First-principles data

| crystal | symmetry | system | functional | remark | result |
|---|---|---|---|---|---|
| the aqueous cleavage of the Si-Ge bond of Si(GeH3)F2-GeH3 (a cluster model of SiGe) by water | - | 3 further explicit waters, in pure water, associative path | LC-ωPBE-D3(BJ)/SMD//B3LYP-D4 | this method missed its lab check; in ωB97M-V/SMD it lies below a neighboring minimum, so is no barrier from that side | Gibbs energy of the third transition state relative to the separated reactants (2 H transfers, 25 °C) 52.9 kJ/mol |
| P42/nmc-phase Hf0.5Zr0.5O2 whose cation sites are 18.8% Gd and whose O sites are 4.69% vacant, the vacancies compensating the dopant | - | stress-free, one quasi-random Hf13Zr13Gd6O61 cell | r²SCAN+rVV10 | the tetragonal cell is distorted, and is tetragonal only on average; nearer to cubic than to tetragonal | volume per cation site 34.12 Å³ |
| unpassivated, adsorbate-free Si(001) surface, 2×1 | - | reaction C2H2(g) → C2H2* (addition to dangling bonds; one C atom bonds to each site) at the two atoms of one dimer (bare Ge and bare Ge), 2.36 nm² cell | rev-vdW-DF2//r²SCAN+rVV10 | r2SCAN+rVV10 missed its lab check on barriers | activation barrier (from the adsorbed state) 0.23 eV; transition-state energy (relative to the separated reactants) -0.29 eV; reverse barrier 1.39 eV |
| gas-phase ion-pair formation e⁻ + GaCl2(NEt2) → GaCl2⁻ + NEt2⁺ (rearranged) + e⁻ | - | - | r²SCAN-D4//ωB97X-D3(BJ) | not checked against measurements | thermochemical threshold energy at 0 K 5.19 eV |
| MgAl2O4 (amorphous) | - | reaction Al-O + H2O → Al-OH + H-O of one molecule with one Al-O bond, at one 1.83 Å bond picked for a low transition state, with the attacked Al bonded to 4 O, and the leaving O to 3 Al at angles of 112° and 131° to the bond, at the transition state | r²SCAN+rVV10 | a learned potential made the glass; other bonds change too | Bader charge of the attacked Al 2.50 e; Bader charge of the leaving O -1.62 e; Bader charge of the molecule's O -1.46 e; Bader charge of the transferred H 0.68 e |
| Cu3P | P-3m1 | r2SCAN structure | GGA-PBEsol | the lattice has imaginary phonons at 295 K in one or more functionals | ballistic conductance per area (across the (0001) plane) 0.482 ×10¹⁵ S/m²; ballistic conductance per area (across the (10-10) plane) 0.594 ×10¹⁵ S/m²; ballistic conductance per area (across the (11-20) plane) 0.588 ×10¹⁵ S/m²; ballistic conductance per area (across the (10-11) plane) 0.595 ×10¹⁵ S/m² |
| Ga vacancy near the interface of Al2O3 on GaN(0001) | - | 1.6 Å into the GaN from interface 2, the N face, (000-1), of GaN against Al2O3, at a site bonded to 4 N | HISS | one site in one model; the defect moves or rebonds away from this site; not converged with the cell's size; the same calculation in HSE06 missed its lab check | transition level above valence band of GaN (+4/+3) 0.85 eV |
| clean Cu(111) | - | full inhibitor layer of (diethylamino)trimethylsilane (bound by SiMe3(NEt2) → SiC7H18N* + ½ H2), 1.48 nm² cell, 1.3 molecules per nm² | r²SCAN+rVV10 | the full layer is unfavourable at 200 °C and 100 Pa; this layer may not form | work function 2.98 eV |
| β-Si3N4(0001) surface terminated with 6.0 NH2 and 6.0 NH per nm² | - | band of the antisymmetric Mo-F stretch of F bonded to Mo (2 modes per cell) at the reacting site after the step N-MoF5* + N2H4 → N-MoF4(NHNH2)* + HF (earlier: MoF6 binds at N-H and loses F as HF; one surface proton had also moved), 1.5 nm² cell | r²SCAN+rVV10 | such values missed their lab check in r2SCAN+rVV10; the product may have lower forms; less sure, as it couples to atoms that were held | harmonic wavenumber of the band's lowest mode 483 cm-1; harmonic wavenumber of the band's highest mode 512 cm-1; harmonic wavenumber (as seen by a field normal to the surface) 512 cm-1; harmonic wavenumber (as seen by a field parallel to the surface) 492 cm-1 |
| calcium-doped ZrO2, monoclinic P21/c polymorph, 3.12% cation-site substitution, 1.56% of O sites vacant as compensation | - | stress-free, one quasi-random Zr31CaO63 cell | r²SCAN+rVV10 | - | mean Born effective charge of Ca 2.55 e; mean Born effective charge of Zr 5.27 e; mean Born effective charge of O -2.63 e |
| a-In–Ga–Zn–O with cation ratio In:Ga:Zn = 1:2:1 | - | Ga atom (bonded to 4 O; 3.14 Å from the defect) at an O vacancy holding two H (charge +2; as one H on metal and a hydroxyl; the missing O was bonded to 1 In, 2 Ga and 1 Zn; nearest metals Ga at 1.7 Å, Ga at 2.2 Å, In at 2.4 Å, Zn at 2.5 Å and Zn at 3.6 Å) | r²SCAN | such values missed their lab check; a learned potential made the glass | quadrupole coupling C_Q of ⁷¹Ga -8.8 MHz; field-gradient asymmetry η 0.28 |
| a-SiO2 with an OH site density of 4.1 sites/nm² | - | reaction O-H* + SiH3Cl → O-SiH3* + HCl, 1.45 nm² cell, gas at 10 Pa | transition-state theory on HSE06-D3(BJ)//r²SCAN+rVV10 | not checked against measurements; one patch of a glass that a learned potential made; the reference surface relaxed to a lower form; the slab has a lower form | Arrhenius activation energy of desorption of the gaseous product (250 °C) 0.34 eV; log10 of the rate constant of desorption of the gaseous product in s⁻¹ (250 °C) 11.9 |
| 5-layer stack of BN in Ab Bc Ab Bc Cb stacking | - | sites lettered from the bottom, anions in capitals | rev-vdW-DF2 with spin-orbit coupling | not checked against measurements | valence band maximum relative to the vacuum above (at K) -5.899 eV; share of the valence band maximum on layer 1 from the bottom 98 %; share of the valence band maximum on layer 2 from the bottom 0.00 %; share of the valence band maximum on layer 3 from the bottom 2 %; share of the valence band maximum on layer 4 from the bottom 0.00 %; share of the valence band maximum on layer 5 from the bottom 0.00 % |
| the aqueous cleavage of the Si-N bond of Si(NH2)2F-NHSiH3 (a cluster model of silicon nitride) by F⁻ | - | 4 further explicit waters, etchant at 1 mol/L, associative path | PBE0-D3(BJ)/SMD//B3LYP-D4 | this method missed its lab check | Gibbs energy of the third intermediate relative to the separated reactants (adduct, 25 °C) 28.0 kJ/mol; Gibbs energy of the fourth intermediate relative to the separated reactants (adduct, 25 °C) 43.5 kJ/mol; Gibbs energy of the fifth transition state relative to the separated reactants (Si-N breaks, 25 °C) 58.0 kJ/mol; Gibbs energy of the product complex relative to the separated reactants (25 °C) -18.2 kJ/mol |
| theta-aluminium oxide | - | N_O center, charge 0, spin 1/2, on the O site with 3 Al at a mean 1.79 Å, about Cs symmetry, nucleus: O with 3 Al at 1.76 to 1.88 Å, 2.61 Å from the atom with the most spin | r²SCAN on HSE06 geometries | in a test radical the isotropic part was over 25% off the all-electron value | isotropic ¹⁷O hyperfine coupling a -25.0 MHz; axial ¹⁷O hyperfine coupling b (A∥ = a + 2b) -10.8 MHz |
| tetragonal (P42/nmc) ZrO2 with Y on 18.8% of the cation sites and compensating vacancies on 4.69% of the O sites | - | stress-free, one quasi-random Zr26Y6O61 cell | r²SCAN+rVV10 | nearer to cubic than to tetragonal | mean optical permittivity 4.86 |
| amorphous In-Ga oxide (In:Ga = 3:1) | - | O atom (bonded to 3 In; 3.74 Å from the defect) at interstitial H (charge -1; as a hydroxyl; nearest metals Ga at 2.5 Å, Ga at 2.5 Å, In at 2.5 Å, In at 2.6 Å and In at 2.7 Å) | r²SCAN | not checked against measurements; a learned potential made the glass; metals trap two of the electrons, and in HSE06 such forms are almost never as stable as charge +1; without the cell's charged background, about 0.2 eV higher per unit of positive charge; with the core hole its sign may differ | initial-state O 1s binding-energy shift (relative to its element's mean in the defect-free film) 0.10 eV; initial-state O 1s binding-energy shift (relative to the same atom without the defect) 0.16 eV |
| a-InGaZnO4 obtained at a quenching rate of 270 K ps⁻¹ | - | O atom (neighbours Ga at 1.92 Å (which has 4 O), In at 2.20 Å (4 O), In at 2.24 Å (5 O), In at 2.35 Å (6 O); 2.7 Å from the defect) at an O vacancy (charge +1; the missing O was bonded to 2 In and 2 Zn; nearest metals Zn at 1.9 Å, In at 2.2 Å, In at 2.3 Å, Zn at 2.5 Å and Zn at 3.2 Å) | r²SCAN | a learned potential made the glass; this form is never the stable one in HSE06 | net s spin on the atom (in its PAW sphere) 0.009 electrons; net p spin on the atom (in its PAW sphere) 0.035 electrons |
| O3 on clean Ru(0001) | - | coverage 0.99 per nm², reacted: split into 3 × O (on Ru), 2 O-O bonds opened | vdW-DF2 | - | shortest bond from adsorbate O to surface Ru 2.00 Å |
| atomic Br/W(110), clean surface | - | coverage 0.88 per nm² | vdW-DF2 | the same calculation in r2SCAN+rVV10 missed its lab check | adsorption energy (negative if bound) -3.29 eV; adsorption energy (against half a free Br2 molecule) -2.23 eV |
| thermal ALD cycle Rh(CH2CHCH2)3/purge/O2/purge/H2/purge for Rh growth on Rh(211) | - | doses: 10 Pa for 2 s then 100 Pa for 10 s then 100 Pa for 10 s, with 5 s purges | a mean-field microkinetic model on RPBE//rev-vdW-DF2 (worse than guessing on published processes) | this model missed its lab check; every site acts as a step edge in the model; the precursor already loosens a ligand as it lands; the model has no sink for the precursor's carbon, so any that stays limits growth; no sign that the precursor is stable; saturation is unsure, as dense layers rebuild the surface; near this end, the outcome rests on a by-product's vapour pressure, which is very unsure; near this end, etching may be this functional's error | highest temperature of the ALD window (scanned from 50 to 400 °C) 375 °C |
| CoSi2(110)/Pca2_1-Hf0.5Zr0.5O2(001)/CoSi2(110) heterostructure under short-circuit boundary conditions | - | 8 cation planes thick, ordered alloy, fluorite-type CoSi2 strained to fit the film, abrupt single-domain model, polarization counted from cubic fluorite | r²SCAN+rVV10 | not checked against measurements | lower principal strain of the electrode to fit the film (positive if tensile) -1.2 %; higher principal strain of the electrode to fit the film (positive if tensile) 0.6 % |
| rutile (titania) | - | Ga_Ti center, charge +1, spin 1, about Cs symmetry, nucleus: Ti with 6 O at 1.83 to 2.13 Å, 2.12 Å from the atom with the most spin | r²SCAN on HSE06 geometries | in a test radical the isotropic part was over 25% off the all-electron value | isotropic ⁴⁷Ti hyperfine coupling a 4.32 MHz; axial ⁴⁷Ti hyperfine coupling b (A∥ = a + 2b) -0.06 MHz |
| decomposition of surface-bound CO2 to surface-bound CO and oxygen adatom on Mo(111) | - | - | rev-vdW-DF2 | not checked against measurements | reaction energy (each species adsorbed separately) -0.59 eV |
| surface-bound MoOCl4 on silicon-terminated Mo3Si(110) | - | - | RPBE//rev-vdW-DF2 | the same calculation in rev-vdW-DF2 missed its lab check on binding energies | harmonic free energy of adsorption at 10 Pa (200 °C) -0.21 eV; harmonic free energy of adsorption at 10 Pa (300 °C) 0.08 eV; harmonic free energy of adsorption at 10 Pa (400 °C) 0.36 eV |
| bare Si(001) slab with the (2×1) reconstruction | - | band of the Si-C stretch of CH3 bonded to Si (mixed with the wag of SiH2 bonded to C and Si; one mode per cell) at the reacting site after the step SiH3CH3(g) → SiH2CH3* + H* (at the two atoms of one dimer (bare Si and bare Si)), 2.4 nm² cell | r²SCAN+rVV10 | the product may have lower forms | harmonic wavenumber 709 cm-1; harmonic wavenumber with D in place of H 630 cm-1 |
| polar orthorhombic (Pca21) ZrO2 with Ga on 6.25% of the cation sites and compensating vacancies on 1.56% of the O sites | - | (111) film at 0% biaxial strain, one quasi-random Zr30Ga2O63 cell | r²SCAN+rVV10 | not checked against measurements | calculated band gap (counting any defect levels) 4.03 eV |
| rutile TiO2 with 2 Al for Ti and 1 O vacancy in 16 formula units | - | lowest arrangement found, (100) film at 0% biaxial strain, space group Fmm2, the ideal rutile cell's axes, single domain at 0 K and fixed strain | LDA | the same calculation in r2SCAN+rVV10 missed its lab check; functionals give different space groups; undoped rutile TiO2 comes out much too soft | lowest principal static permittivity 60.1; middle principal static permittivity 102; highest principal static permittivity 436 |
| gallium(III) phosphide (GaP) | - | H_i center, charge 0, spin 1/2, about C3v symmetry, nucleus: P with 1 H at 1.50 Å and 4 Ga at 2.38 to 2.63 Å, 2.63 Å from the atom with the most spin | r²SCAN on HSE06 geometries | this charge is never the stable one | net spin on the atom (in its Voronoi cell) 0.076 electrons |
| Y-doped layered hexagonal AlN (16.7% of cation sites, layers held flat) | - | clamped to the wurtzite phase's (0001) plane at -2% biaxial strain, one quasi-random Al40Y8N48 cell | HSE06 on r²SCAN+rVV10 geometries | not checked against measurements | highest filled level relative to the wurtzite film's (aligned at the anions) 0.82 eV; lowest empty level relative to the wurtzite film's (aligned at the anions) -0.09 eV |
| amorphous In-Ga-Zn oxide (In:Ga:Zn = 1:1:2) | - | O atom (bonded to 1 In and 3 Zn; 3.20 Å from the defect) at an O vacancy holding one H (charge +1; as H on metal; the missing O was bonded to 1 Ga and 2 Zn; nearest metals Ga at 1.8 Å, Zn at 2.0 Å, Zn at 2.5 Å, Zn at 3.5 Å and Zn at 3.7 Å) | r²SCAN | not checked against measurements; a learned potential made the glass; without the cell's charged background, about 0.2 eV higher per unit of positive charge; with the core hole its sign may differ | initial-state O 1s binding-energy shift (relative to its element's mean in the defect-free film) 0.29 eV; initial-state O 1s binding-energy shift (relative to the same atom without the defect) 0.41 eV |
| bilayer of GaSe-type Ga2SSe (Se-Ga-Ga-S from the bottom) on H-MoTe2 sliding from AbA BaaB to AbA CbbC stacking | - | sites lettered from the bottom, anions in capitals, strained to a common lattice | optB86b-vdW | not checked against measurements; sensitive to the choice of valence shells | interlayer binding energy (in AbA BaaB stacking) 21.92 meV/Å²; sliding barrier (out of AbA BaaB stacking) 23.15 meV per unit cell; sliding barrier per area (out of AbA BaaB stacking) 2.066 meV/Å²; sliding barrier (out of AbA CbbC stacking) 7.29 meV per unit cell; peak interlayer shear stress (out of AbA BaaB stacking) 423 MPa |